Computed values

Formula & Space group & Case & Functional & Remark & Result \\
\hline
clean bixbyite In2O3(111) surface & - & B atom (in BCl2; bonded to 2 Cl, and to O of the surface) of reacted BCl3 (split into BCl2 (on O) and Cl (on In)), surface coverage 0.56 nm⁻² & r2SCAN+rVV10 & other products may be lower & d(B–Cl) 1.76 Å; B(adsorbate)-O(surface) bond distance 1.35 Å; vertical position with respect to the top non-H surface atom prior to adsorption 1.5 Å \\
amorphous InGaZnO_x (In/Ga/Zn molar ratio 1/2/1) & - & O atom (bonded to 1 In and 2 Ga; 3.81 Å from the defect) at interstitial H (charge -1; as a hydroxyl; nearest metals In at 2.7 Å, In at 2.9 Å, Ga at 3.1 Å, Ga at 3.2 Å and In at 3.2 Å) & LAK on r2SCAN geometries & such values missed their lab check; a learned potential made the glass; metals trap two of the electrons, and in HSE06 such forms are almost never as stable as charge +1; includes a lasting rearrangement of the glass & ¹⁷O quadrupolar coupling constant C_Q 4.33 MHz \\
GaAs & F-43m & silicon replacing arsenic at the gallium core of the Lomer edge dislocation, Burgers vector 1/2⟨110⟩, line along ⟨110⟩, glide plane (001), core structure: 5/7 ring, one defect per 16.0 Å of line & r2SCAN meta-GGA & the crystal between the cell's cores is strongly sheared & dNN(Si), bulk, q = -1 2.37 Å; Löwdin charge of Si in the bulk, charge state -1 -0.07 e \\
planar-constrained hexagonal h-AlN with 12.5% of the cations replaced by Be and 12.5% by Ti & - & unstressed, disorder represented by a single Al36Be6Ti6N48 quasirandom cell & GGA-PBEsol & not checked against measurements & total energy difference with respect to the wurtzite phase 114.3 meV per formula unit \\